At the r²SCAN+U level, Na2NiPuO6 (space group P21/c) shows an effective density of states in the valence band at 300 K of 4.1e+19 cm^-3, a splitting between the top valence band and the next same-spin band of 0.00 eV and an energy separation between the spin-up and spin-down valence-band maxima of 0.39 eV.
According to r²SCAN+U, NaNi3O6 (space group No. 12) has an effective density of states in the valence band at 300 K of 1.8e+21 cm^-3, a splitting between the top valence band and the next same-spin band of 0.96 eV and an energy separation between the spin-up and spin-down valence-band maxima of 0.87 eV.
At the r²SCAN+U level, Fe6O7F5 (space group C2) shows an effective density of states in the valence band at 300 K of 5.9e+19 cm^-3, a splitting between the top valence band and the next same-spin band of 0.15 eV and an energy separation between the spin-up and spin-down valence-band maxima of 0.15 eV.
At the r²SCAN+rVV10 level, AcCs2PuS4 (space group No. 10) shows an effective density of states in the valence band at 300 K of 9.4e+19 cm^-3, a splitting between the top valence band and the next same-spin band of 0.01 eV and an energy separation between the spin-up and spin-down valence-band maxima of 1.55 eV.
At the r2SCAN meta-GGA level, CsO8P2Pu (space group No. 147) shows an effective density of states in the valence band at 300 K of 6.5e+20 cm^-3, a splitting between the top valence band and the next same-spin band of 0.00 eV and an energy separation between the spin-up and spin-down valence-band maxima of 0.27 eV.
At the r²SCAN+rVV10 level, Cs3Np2Se6U (space group No. 12) shows an effective density of states in the valence band at 300 K of 2.8e+20 cm^-3, a splitting between the top valence band and the next same-spin band of 0.00 eV and an energy separation between the spin-up and spin-down valence-band maxima of 2.19 eV.
According to r²SCAN+U, Cl8CrMn2Na (space group No. 10) has an effective density of states in the valence band at 300 K of 1.5e+20 cm^-3, a splitting between the top valence band and the next same-spin band of 0.15 eV and an energy separation between the spin-up and spin-down valence-band maxima of 0.72 eV.
At the r2SCAN meta-GGA level, F8K2Re (space group No. 62) shows an effective density of states in the valence band at 300 K of 1.5e+21 cm^-3, a splitting between the top valence band and the next same-spin band of 0.00 eV and an energy separation between the spin-up and spin-down valence-band maxima of 2.14 eV.
At the r²SCAN+U level, C2O6V (space group No. 14) shows an effective density of states in the valence band at 300 K of 3e+20 cm^-3, a splitting between the top valence band and the next same-spin band of 0.01 eV and an energy separation between the spin-up and spin-down valence-band maxima of 0.68 eV.
At the r2SCAN meta-GGA level, N6PuSr3Th2 (space group No. 12) shows an effective density of states in the valence band at 300 K of 3.5e+19 cm^-3, a splitting between the top valence band and the next same-spin band of 0.08 eV and an energy separation between the spin-up and spin-down valence-band maxima of 0.56 eV.
At the r²SCAN+U+rVV10 level, F8RbSn2V (space group No. 2) shows an effective density of states in the valence band at 300 K of 2.2e+20 cm^-3, a splitting between the top valence band and the next same-spin band of 0.02 eV and an energy separation between the spin-up and spin-down valence-band maxima of 0.54 eV.
At the r2SCAN meta-GGA level, MnO8PuSc2 (space group No. 65) shows an effective density of states in the valence band at 300 K of 4.5e+20 cm^-3, a splitting between the top valence band and the next same-spin band of 0.12 eV and an energy separation between the spin-up and spin-down valence-band maxima of 0.38 eV.